First-principles data

- HfZr5Au2Ag(100) [Fmm2], 9.2 Å slab: DFT-PBEsol workfunction 3.85 eV